We ran PBE+D3(BJ) on Zn2AsBr in R3m and found that its volume is 24.9 Å³/atom.
When Al2CoIr in Fm-3m is calculated with PBEsol, the volume is 12.4 Å³/atom.